Formula & Space group & System & Functional & Average DOS within approximately ±0.4 eV of the Fermi level [states/eV per atom] \\
\hline
CaHfAg2Sb4 & P4mm & neutral antimony vacancy (next to 2 Ca, 2 Hf and 6 Sb), supercell of 32 atoms & r2SCAN+D3(BJ)-ATM & 0.338 \\
Ti2AlN & P63/mmc & - & HSE06 hybrid DFT & 0.336 \\
V3Al & P4/mmm & - & r2SCAN meta-GGA & 0.800 \\
Mg3PtPd2Zn3 & P-62m & - & BEEF-vdW & 0.344 \\